Simulation summary

Compound	Symmetry	System	Method	Remark	Bulk modulus K [GPa]	experiment
CuAlSSe	Cc, #9	-	PET-MAD-S 1.6+D3(BJ) (machine-learned potential)	-	78	-
B1 NbC	-	-	GGA-PBEsol	-	322	bulk modulus 320 GPa (298 K, isothermal)
Mn2Fe3Ni5	P2/m, #10	-	MEAM (force field)	doubtful: it relaxed to a cell whose proportions differ from the given one's by over 8%	171	-
SnSSe	C2/m, #12	-	PBE+D3(BJ)	-	34	-
wurtzite SiGe	P63mc, #186	-	r2SCAN meta-GGA	-	85	-
Ta6GaPb	Pm-3, #200	-	PET-OMat-S (machine-learned potential)	-	173	-
Ga4AlBN6	P3m1, #156	-	PET-MAD-S 1.6 (machine-learned potential)	-	207	-
CuSbOS	R3m	-	SevenNet-0 (machine-learned potential)	-	49	-
Nb4C3N	Pm-3m, #221	-	GGA-PBEsol	-	325	-
Cd2ScAl3O8	R-3m, #166	-	MACE-MPA-0 (machine-learned potential)	-	160	-
simple cubic Ge	-	-	optB88-vdW	doubtful: the k-mesh, or the interpolation on it, may be too coarse	59	Ge (Fd-3m): bulk modulus 77 GPa (experimental reference value)
Ga3P2As	Imm2, #44	at the lattice parameters of In3P2As	r2SCAN meta-GGA	-	19	-